{"formula": "amorphous InGaZnO4", "case": "O atom (of a hydroxyl; neighbours Zn at 2.02 Å (which has 3 O), Zn at 2.14 Å (5 O), In at 2.37 Å (6 O); H at 0.966 Å; 0.97 Å from the defect) at interstitial H (charge -1; as a hydroxyl; nearest metals Zn at 2.5 Å, Ga at 2.7 Å, Zn at 2.7 Å, In at 2.8 Å and Zn at 2.8 Å)", "xc": "HSE06 on r2SCAN geometries", "remark": "such values missed their lab check; a learned potential made the glass; metals trap two of the electrons, and in HSE06 such forms are almost never as stable as charge +1; includes a lasting rearrangement of the glass", "C_Q (e²qQ/h) of ¹⁷O [MHz]": -6.92, "quadrupolar asymmetry parameter η_Q": 0.26}